Simulation summary

Calculations on Tl₄In₃AlS₈ (No. 125) with r2SCAN+rVV10 yield a shear modulus G of 16 GPa and an E-modulus of 42 GPa.
Calculations on Hf₂CuGe₂PS (No. 129) with DFT (r2SCAN) yield a shear modulus G of 88 GPa and an E-modulus of 218 GPa.
With DFT (r2SCAN), we obtain for Al₅GeSe₄ (No. 164) a shear modulus G of 13 GPa and an E-modulus of 32 GPa.
With DFT (r2SCAN), we obtain for Ti7Ga2Sn2B8 (Pmn21) a shear modulus G of 139 GPa and an E-modulus of 327 GPa.